Computed values

Crystal & Space group & System & Method & Remark & Conduction-band effective mass [mₑ] \\
\hline
AgCu$_3$Br$_4$ & P-43m, no. 215 & - & PW91 & - & 0.13 \\
BN (boron nitride) & P-6m2, no. 187 & - & non-SCC DFTB+LJ (tight binding) & doubtful & 0.78 \\
PbF$_4$ (lead(IV) fluoride) & I4/mmm, no. 139 & - & r²SCAN+rVV10 & - & 0.66 \\
2H-WSSe & P63mc & sheet, 3 layers & r²SCAN+D3(BJ) & - & 0.33 \\